## HgSnAs2 in I-42d, temperature: 300, grain: 20, mass of: Hg, mass: 112.4
Boltzmann equation in r2SCAN+rVV10, with Hg's mass set to 112.4 results
remark: without scattering by electrons
b-axis lattice thermal conductivity at 300 K (BTE, r2SCAN) with the atomic mass of one element changed: 1.59 W/(m K)
c-axis lattice thermal conductivity at 300 K from the Boltzmann transport equation in r2SCAN with the atomic mass of one element altered: 1.48 W/(m K)
mean phonon thermal conductivity κph for 20 nm grains at 300 K from the Boltzmann transport equation with r2SCAN force constants and an altered mass for one atomic species: 0.81 W/(m K)

## Rh-Pd-Sn compound RhPdSn in Pnma
r²SCAN results
shear modulus μ: 43 GPa
Young's modulus: 119 GPa

## Ta8Ir in I4/mmm
r2SCAN+rVV10 results
plasma frequency anisotropy ωp,mid/ωp,max along the principal axes: 0.67
flat-surface solar absorptance: 35 %
visible light transmittance of a film 10 nm thick: 20 %
−Re(ε)/Im(ε) at a wavelength of 633 nm: 0.24
reflectance R at λ = 633 nm: 62 %
polarised reflectance contrast ΔR at 633 nm: 2 points

## V-Al compound V2Al3 in P4/m
r²SCAN results
atomic volume: 14.3 Å³/atom

## Ag-Au compound Ag3Au2 in P-1, (1 2 2) surface
r²SCAN results
vacuum work function: 4.68 eV

## GeNbTe6 in Pm
r2SCAN+rVV10 results
atomic volume: 28.6 Å³/atom

## bismuth scandium sulfide BiSc3S6 in Fdd2
HSE results
computed bandgap energy: 2.30 eV

## silver aluminum telluride AgAlTe2 in I-42d
r2SCAN+rVV10 results
lattice thermal conductivity along the most conductive direction at 300 K (BTE, r2SCAN): 1.58 W/(m K)